Simulation summary

| crystal | symmetry | functional | calculated direct QP gap (G₀W₀+SOC) [eV] | calculated offset of the smallest direct gap above the band gap in G0W0 with SOC [eV] |
|---|---|---|---|---|
| BaTeO<sub>3</sub> | #40 | G₀W₀@r2SCAN (with r2SCAN's spin-orbit coupling added) | 4.58 | 0.03 |